According to HSE, the point defect Cs_Ba (next to 4 Cl and 2 Si) in monoclinic Ba₄Cl₄Si (space group #12) (1 out of 12) has a theoretical largest gap near EF of 0.534 eV and a theoretical energy separation between the highest filled and lowest empty states of 0.000 eV.
At the HSE12s level, the (112̄0) face of rhombohedral NSnTi₂ (space group #160) (slab thickness = 9.2 Å) shows a density of states within about 0.2 eV of the Fermi energy of 0.379 states/eV per atom.